B on Si's site near the interface of SiO2 on Si3N4, 0.8 Å into the amorphous SiO2 from interface 2, at a site bonded to 1 N + 3 O by HSE06 (remark: one site in one model; one charge is only metastable; this method missed its lab check) => Fermi level above the amorphous Si3N4 VBM at which charge states +1 and 0 have equal formation energy -0.57 eV, E_CBM(a-Si3N4) − ε(+1/0) 5.02 eV, Fermi level above the amorphous SiO2 VBM at which charge states +1 and 0 have equal formation energy 1.76 eV, E_CBM(a-SiO2) − ε(+1/0) 5.71 eV